{"formula": "copper (Cu)", "sg": "No. 225", "case": "substitutional-interstitial Al-N pair (Al on the Cu site), 108-site cell, d_pair = 3.23 Å, 3 host neighbors in common, CN(N–Cu) = 6", "xc": "RPBE on rescaled r2SCAN geometries", "remark": "not checked against measurements", "binding energy (positive if they attract) [eV]": -0.050}
{"formula": "aluminium (Al)", "sg": "No. 225", "case": "substitutional-interstitial Cu-N pair (Cu on the Al site), 108-site cell, d_pair = 3.38 Å, 2 host neighbors in common, CN(N–Al) = 4", "xc": "RPBE on rescaled r2SCAN geometries", "remark": "not checked against measurements; takes r2SCAN's k-mesh correction, which is too large for this functional; may not be converged with the k-mesh", "binding energy (positive if they attract) [eV]": 0.034}
{"formula": "one Hf atom on free-standing pristine monolayer 1H-MoSe2", "xc": "RPBE on r2SCAN+rVV10 geometries", "remark": "the same calculation in r2SCAN+rVV10 missed its lab check; a lower state that displaces an atom of the sheet isn't counted", "binding energy (at its deepest site, against the free atom, positive if bound) [eV]": 2.32}